Computed values

The reaction [C6H6O3P]* + HfCl4 → Cl* + [C6H6O3P]HfCl3* at a full inhibitor layer of phenylphosphonic acid (bound by PhPO3H2 → PC6H6O3* + ½ H2; 4.7 per nm²) on clean Cu(111) (at a gas pressure of 10 Pa, in a 1.48 nm² simulation cell) was studied in transition-state theory on rev-vdW-DF2//r²SCAN+rVV10 (remark: not checked against measurements; a higher saddle may lie on the way; from a constrained structure, not a true saddle; includes a rearrangement of the surface; with estimated vibrations), where its Arrhenius activation energy of the reaction from the adsorbed state (250 °C) equals 1.32 eV, its log10 of the rate constant of the reaction from the adsorbed state in s⁻¹ (250 °C) equals 0.1, its log10 of the reverse rate constant in s⁻¹ (250 °C) equals 9.0 and its log10 of the forward rate per site in s⁻¹, ignoring the reverse reaction (250 °C) equals -10.3.